When a near-interface hydrogen interstitial in SiO2/4H-SiC(11-20) (6.8 Å from interface 1 inside 4H-SiC, 1 C + 1 Si bonds in charge state +1, 4 Si bonds in charge state -1) is calculated with HISS (remark: one site in one model; its depth differs with its charge; the same calculation in HSE06 missed its lab check), the U_eff (q = 0) is -1.28 eV.
We ran HSE06 on In-on-Hf substitutional defect near the amorphous HfO2/amorphous In3GaZn2O8 heterointerface (at a depth of 0.7 Å in amorphous HfO2 from interface 2, 8-fold coordinated by O) (remark: one site in one model; includes a wider rearrangement of the stack; involves a charge at which the stack's own anions bond to each other; this method missed its lab check) and found that its U_eff (q = 0) is -0.26 eV.
We ran HSE06 on V_O defect in the interface region of a-HfO2 on a-Al2O3 (at a depth of 4.1 Å in amorphous HfO2 from interface 1, 3-fold coordinated by Hf) (remark: one site in one model; this method missed its lab check) and found that its U_eff (q = 0) is 1.44 eV and its U_eff (q = -1) is 0.14 eV.
We ran HSE06 on interstitial H near the interface of pseudomorphic Al0.5Ga0.5N on GaN(0001) (2.7 Å into the GaN from interface 1, the Ga face, (0001), of GaN against Al0.5Ga0.5N, bonded to 1 N at charge +1, bonded to 3 Ga at charge -1) (remark: one site in one model; its depth differs with its charge; this method missed its lab check) and found that its U_eff (q = 0) is -1.76 eV.
We ran HSE06 on interstitial O near the interface of amorphous Al2O3 on amorphous SiO2 (0.1 Å into the amorphous SiO2 from interface 2, bonded to 1 Al + 1 O at charge +1, bonded to 3 Al at charge -2) (remark: one site in one model; not converged with the cell's size; this method missed its lab check) and found that its U_eff (q = 0) is 0.45 eV.
When O vacancy close to the GaAs(110)/HfO2 interface (in amorphous HfO2, 2.0 Å from interface 1, where the upper (110) face of GaAs meets HfO2, with 3 bonds to Hf) is calculated with r2SCAN (remark: one site in one model; a lower structure may be missing; the same calculation in HSE06 missed its lab check), the U_eff (q = +1) is 0.29 eV.
When interstitial H near the interface of Al2O3 on In0.5Ga0.5As(110) (8.0 Å into the In0.5Ga0.5As from interface 2, the lower (110) face of In0.5Ga0.5As against Al2O3, bonded to 1 As at charge +1, bonded to 1 Ga at charge -1) is calculated with r2SCAN (remark: one site in one model; the same calculation in HSE06 missed its lab check), the U_eff (q = 0) is -0.59 eV.
When interstitial B near the interface of Si4O5N2 on Si(001) (0.5 Å into the amorphous Si4O5N2 from interface 2, bonded to 1 O + 2 Si at charge +1, bonded to 1 N + 1 O + 1 Si at charge -1) is calculated with HISS (remark: one site in one model; includes a wider rearrangement of the stack; its depth differs with its charge; the same calculation in HSE06 missed its lab check), the U_eff (q = 0) is -0.12 eV.